Calculated properties

Compound; Space group; Method; Result
Y2RuPtC; P4/mmm; DFT (r2SCAN); "unscreened plasma frequency 4.78 eV; Fermi-surface rms average of vF 6.10 ×10⁵ m/s; resistivity–mean free path product (ρλ) 13.9 ×10⁻¹⁶ Ω m²; smallest principal plasma frequency 3.14 eV; ħω_p (max) 7.00 eV; product of resistivity and electron mean free path along the most favourable axis 6.83 ×10⁻¹⁶ Ω m²"
cubic Fe1 Pd7; #225; DFT (r2SCAN); B0 187 GPa
monoclinic As2 Cs2 Se1 Sn2; #12; hybrid DFT (HSE06); calculated band gap 0.00 eV
hexagonal Fe1 Sb3 Zr5; #193; DFT (r2SCAN); volume 20.9 Å³ per atom
orthorhombic Al9 Pd2 Sr3; #71; DFT (r2SCAN); "first-neighbor distance r(Pd–Al) 2.57 Å; NN Al–Al separation 2.70 Å; first-neighbor distance r(Sr–Al) 3.24 Å"
orthorhombic Rh1 Sc3 Si3; #62; DFT (r2SCAN); E_form -1.01 eV per atom
orthorhombic Ag2 Al3 Au8; #65; DFT (r2SCAN); (ρλ)_max (worst transport axis) 16.3 ×10⁻¹⁶ Ω m²
monoclinic C9H14O5; #4; r2SCAN+rVV10; "ΔE_hull 191 meV/atom; cohesive energy Ec 4.58 eV per atom; ρ 1.43 g/cm^3"